Calculated properties

Co in P63/mmc, cleavage through a sheet of interstitial O in the (0001) plane, 4.78 O per nm² or 1 per 4 primitive cells of the plane, neutral cell, cut between atomic planes 1.98 Å apart / RPBE on rescaled PBEsol geometries (remark: not checked against measurements) / change in the relaxed work of separation per O atom (its segregation energy from the crystal to the new surface, negative if it embrittles) -2.75 eV / relative change in the relaxed work of separation (from the pure crystal's) -52.9 % / relaxed work of separation (both faces together) 1.788 J/m²